DFT results

We ran HISS on C on O's site with added H near the interface of amorphous Al2O3 on amorphous InGaZnO4 (0.1 Å into the amorphous InGaZnO4 from interface 2) (remark: one site in one model; a metastable level in HSE06; the glass itself may hold the carrier; the passivant doesn't stay bonded at the defect; includes a wider rearrangement of the stack; an unsure charge correction; the same calculation in HSE06 missed its lab check) and found that its transition level above valence band of amorphous InGaZnO4 (+7/+5) is 3.32 eV.
We ran GGA-PBEsol on the band of the symmetric C-H stretch of CH3 bonded to N (one mode per cell) at the reacting site after the step O-H* + (O)2Hf(NEtMe)2* → (O)3Hf(NEtMe)* + HNEtMe (earlier: Hf(NEtMe)4 binds at O-H and loses NEtMe as HNEtMe, then the grafted group loses NEtMe as HNEtMe to another O-H) on amorphous SiO2 with 4.1 OH per nm² (1.5 nm² cell) (remark: not checked against measurements; one small patch, and a learned potential made the glass; the product may have lower forms) and found that its infrared intensity (per cell, field normal to the surface) is 40 km/mol.
When vacancy-mediated tungsten diffusion in molybdenum monocarbide (space group P-6m2, hexagonal) (at a Mo lattice site with a paired Mo vacancy, rich limits bounded by the pure elements or by spontaneously forming vacancies, no competing compounds included) is calculated with RPBE on r2SCAN geometries (remark: the same calculation in r2SCAN missed its lab check; diffusion in real samples may be far faster), the activation energy of diffusion with equilibrium vacancies (Mo-rich) is 8.88 eV and the activation energy of diffusion with equilibrium vacancies (C-rich) is 8.51 eV.
We ran GGA-PBEsol on the polar Pca2₁ phase of HfO2 with 6.25 cat.% Al and 3.12 cat.% W (fully relaxed (zero stress), one Hf29Al2WO64 SQS realization, single ferroelectric domain, Voigt axes 1 ∥ long lattice vector and 3 ∥ P counted from fluorite) (remark: not checked against measurements) and found that its piezoelectric constant d33,f of a clamped film (along c) is -4.29 pm/V.
We ran harmonic transition-state theory on rev-vdW-DF2 on the reaction Ru(acac)3* → Ru(CH3C(O)CC(CH3)O)(acac)2* + H* on Al-terminated RuAl(100) precovered with 4.3 C2H5 per nm² (1.61 nm² cell, acac: acetylacetonate) (remark: this method missed its lab check on clean surfaces' barriers; may be too fast, as any rise to the separated fragments isn't counted) and found that its log10 of the forward rate constant in s⁻¹ (200 °C) is -9.0, its log10 of the forward rate constant in s⁻¹ (300 °C) is -5.1, its log10 of the forward rate constant in s⁻¹ (400 °C) is -2.3 and its log10 of the reaction probability per collision from the gas (300 °C, if the layer doesn't block it) is -22.4.
We ran HSE on interstitial oxygen near the interface between Al2O3 and Ge(001) (0.5 Å into the Ge from interface 2, the lower (001) face of Ge against Al2O3, bonded to 3 Ge at charge 0, bonded to 1 Al + 2 Ge at charge -2) (remark: one site in one model; one charge is only metastable; includes a wider rearrangement of the stack; the defect moves or rebonds away from this site; not converged with the cell's size; its depth differs with its charge; this method missed its lab check; includes rebonding) and found that its mass-weighted displacement ΔQ between the charge states (0/-2) is 29.1 amu^½ Å.
When the reaction Co(tmeda)Cl2(g) → Co(s) + 5/2 C(s) + N2(g) + 7/2 CH4(g) + 2 HCl(g) (tmeda: tetramethylethylenediamine) is calculated with RPBE//rev-vdW-DF2 (remark: this method missed its lab check, putting depositions too far uphill), the electronic reaction energy is -1.85 eV, the reaction free energy with each gas at 1 bar (200 °C) is -6.14 eV, the reaction free energy with each gas at 1 bar (300 °C) is -6.90 eV and the reaction free energy with each gas at 1 bar (400 °C) is -7.65 eV.
We ran r²SCAN on a Ga atom (bonded to 4 O; 3.18 Å from the defect) at an O vacancy (charge +2; the missing O was bonded to 3 In; nearest metals In at 2.1 Å, In at 2.2 Å, In at 2.4 Å, Ga at 3.2 Å and In at 3.3 Å) in InGaZnO4 in the amorphous phase (remark: such values missed their lab check; a learned potential made the glass; the sign means little, as η is near 1) and found that its quadrupole coupling C_Q of ⁷¹Ga is -14.6 MHz and its field-gradient asymmetry η is 0.92.
We ran ωB97M-V/SMD//B3LYP-D4 on the breaking of the Si-O bond of Si(OH)3-OH with H3PO4 as the aqueous etchant (plus 2 explicit H2O, etchant conc. 1 M, proceeding associatively) (remark: this method missed its lab check) and found that its Gibbs energy of the reactant complex relative to the separated reactants (25 °C) is 14.6 kJ/mol, its Gibbs energy of the first transition state relative to the separated reactants (Si-O forms, 25 °C) is 44.0 kJ/mol, its Gibbs energy of the first intermediate relative to the separated reactants (adduct, 25 °C) is 41.9 kJ/mol, its Gibbs energy of the second transition state relative to the separated reactants (H transfer, 25 °C) is 55.3 kJ/mol, its Gibbs energy of the second intermediate relative to the separated reactants (adduct, 25 °C) is 40.0 kJ/mol and its Gibbs energy of the third transition state relative to the separated reactants (Si-O breaks, 25 °C) is 41.2 kJ/mol.
We ran r²SCAN on an O atom (bonded to 1 In, 1 Ga and 1 Zn; 3.00 Å from the defect) at an O vacancy holding two H (charge +2; as one H on metal and a hydroxyl; the missing O was bonded to 1 In, 1 Ga and 1 Zn; nearest metals Ga at 1.7 Å, In at 2.3 Å, Zn at 2.4 Å, In at 3.3 Å and Zn at 3.4 Å) in a-In–Ga–Zn–O with cation ratio In:Ga:Zn = 2:1:2 (remark: not checked against measurements; a learned potential made the glass; without the cell's charged background, about 0.2 eV higher per unit of positive charge; with the core hole its sign may differ) and found that its initial-state O 1s binding-energy shift (relative to its element's mean in the defect-free film) is -0.50 eV and its initial-state O 1s binding-energy shift (relative to the same atom without the defect) is -0.29 eV.
We ran ωB97M-V/SMD//B3LYP-D4 on transition state 2 in the HF-induced rupture of the Si-C bond in Si(OH)3-CH3 (cluster representing a low-k organosilicate) in water (1 further explicit water, etchant at 1 mol/L, associative path; at this point: Si-C breaks and H transfer) and found that its Si-C Wiberg bond order (bond to the leaving group) is 0.44, its intrinsic atomic orbital charge on the central Si is 1.89 e and its intrinsic atomic orbital charge on the leaving C is -0.97 e.
We ran r²SCAN on the Co_Cu + N_i defect complex in copper (space group Fm-3m, cubic) (supercell of 108 sites, pair distance 3.12 Å, 3 shared host neighbours, N with 6 neighbouring Cu) (remark: not checked against measurements; a lower filling of the d orbitals may be missing) and found that its binding energy (positive if they attract) is -0.057 eV.
We ran harmonic transition-state theory on RPBE//rev-vdW-DF2 on the decomposition of surface-bound SiCl4 to surface-bound SiCl3 and Cl on Si-terminated CoSi2(111) bearing a Cp precoverage of 3.4 per nm² (periodic surface cell of 1.49 square nanometres) (remark: the barrier may be too high, as the path starts above the reactants' lowest state; the surface itself rearranges; the layer rearranges into a higher form than its reference, and a lower one may exist; the search may have missed a lower arrangement of the layer; the barrier may be too low, as DFT didn't follow the whole path; may be too fast, as any rise to the separated fragments isn't counted) and found that its log10 of the reaction probability per collision from the gas (300 °C, if the layer doesn't block it) is -22.9.
When a substitutional yttrium dopant (Y(Re)) in rhenium (space group P6_3/mmc, hexagonal) is calculated with r²SCAN, the Bader charge of Y is 1.41 e, the magnetic moment of Y is 0 μB, the relaxation volume is 9.7 Å³ and the shortest Y-Re distance is 2.86 Å.
When NH2O⁻-mediated Ge–Si bond scission in the SiGe model cluster Ge(OH)3-SiH3 in water (plus 3 explicit H2O, etchant conc. 1 M, proceeding associatively) is calculated with ωB97M-V/C-PCM//B3LYP-D4 (remark: this method missed its lab check), the Gibbs energy of the product complex relative to the separated reactants (25 °C) is -49.6 kJ/mol.
When the reaction SiH3OC(CH3)(CHC(CH3)(O))* → acac* + SiH3* on Ni/Si-terminated NiSi(010) (axes b < a < c) (acac: acetylacetonate) is calculated with rev-vdW-DF2, the O-Si distance in the transition state (breaking bond) is 2.31 Å, the magnitude of the transition state's imaginary frequency (rigid slab) is 142 cm-1, the net Bader charge on the adsorbate in the transition state is -1.86 e and the zero-point correction to the forward barrier is 0.00 eV.
We ran LAK on r2SCAN geometries on an O atom (bonded to 1 In and 2 Ga at 1.88 to 2.23 Å) in amorphous ternary oxide containing indium and gallium in a mole ratio of 1 to 1 (pristine structure from quench run 5) (remark: such values missed their lab check; a learned potential made the glass) and found that its quadrupole coupling C_Q of ¹⁷O is 4.74 MHz.
When rock salt ZnO with Mn on 16.7% of the cation sites (stress-free, one quasi-random Zn40Mn8O48 cell) is calculated with r2SCAN+rVV10 (remark: this method missed its lab check; a structure has almost no gap, so the k-mesh may be too coarse), the energy relative to the wurtzite phase is 117.4 meV per formula unit.
We ran harmonic transition-state theory on optB88-vdW//rev-vdW-DF2 on the reaction Ir(cyclo[CH2CH2CHCHCH2CHCHCH])(Cp)* → Ir(Cp)* + cyclo[CH2CH2CHCHCH2CHCHCH]* on Ir(100) (remark: the same calculation in rev-vdW-DF2 missed its lab check on barriers; a much lower path may exist; an earlier saddle may be higher) and found that its log10 of the backward rate constant in s⁻¹ (300 °C, per site at unit coverages) is -7.2.
We ran rev-vdW-DF2 on the reaction AlH2(N(CH3)3)* → AlH2* + N(CH3)3* on Al/Cu-terminated η2-CuAl(001) (axes b < c < a) and found that its Al-N distance in the transition state (breaking bond) is 3.18 Å, its magnitude of the transition state's imaginary frequency (rigid slab) is 22 cm-1, its net Bader charge on the adsorbate in the transition state is -0.54 e and its zero-point correction to the forward barrier is -0.09 eV.
When a suspended 0.65 nm diameter [2-1-10]-oriented nanowire of vanadium disilicide (space group P6_222, hexagonal) (periodic V4Si8 cell of 12 atoms, current parallel to the wire, at 300 K) is calculated with PBEsol on rescaled r2SCAN geometries (remark: not checked against measurements; partly reconstructed from the ideal cut; functionals differ widely on its moments), the ballistic conductance is 3.01 G₀, the ballistic conductance per cross-sectional area is 0.707 ×10¹⁵ S/m², the ratio to the bulk's ballistic conductance per area is 1.64, the ratio to the bulk's conductivity (at the same constant relaxation time) is 2.12 and the share of the ballistic conductance in the majority spin channel is 54 %.
When an O atom (neighbours Ga at 1.84 Å (which has 4 O), In at 2.16 Å (6 O), In at 2.18 Å (6 O), In at 2.52 Å (6 O)) in amorphous ternary oxide containing indium and gallium in a mole ratio of 3 to 1 (pristine structure from quench run 5) is calculated with HSE06 ΔSCF on r2SCAN geometries (remark: not checked against measurements; a learned potential made the glass), the core-level O 1s binding-energy shift (relative to its element's mean in the defect-free film) is 0.53 eV.
We ran ωB97M-V/SMD//B3LYP-D4 on the reaction Al(OH)2(H2O)-NHAl(OH)2(H2O) + CH3COOH (aq, Al-N cleavage, AlN cluster model) (3 additional explicit water molecules, 1 M etchant, pathway in which the metal first binds the incoming group) (remark: this method missed its lab check; includes the metal's uptake of water; the metal may hold too few waters; forms with a further bridge, which can be much lower, were left out) and found that its Gibbs energy of the reactant complex relative to the separated reactants (25 °C) is -19.8 kJ/mol, its Gibbs energy of the first transition state relative to the separated reactants (Al-O forms and H transfer, 25 °C) is -2.0 kJ/mol, its Gibbs energy of the intermediate relative to the separated reactants (with the bond whole and a new group other than water on the metal, 25 °C) is -29.5 kJ/mol and its Gibbs energy of the product complex relative to the separated reactants (25 °C) is -73.4 kJ/mol.
We ran PBEsol ΔSCF on r2SCAN+rVV10 geometries on a surface Si atom (bonded to H, 2 Si and Ge, and to B of the adsorbate; 0.2 Å below the adsorbate-free surface's top heavy atom) beside intact adsorbed BH3 on Si0.5Ge0.5(100)-2×1 with 1 ML of H (one on every dimer atom) (adsorption density 0.82 nm⁻²) (remark: its lab check passed, but had no case like this; one random arrangement of the alloy) and found that its core-level Si 2p3/2 binding energy (from the vacuum level of the adsorbate-free surface, calibrated to one measured line) is 104.88 eV and its core-level Si 2p3/2 binding-energy shift (relative to the substrate's own line) is 0.80 eV.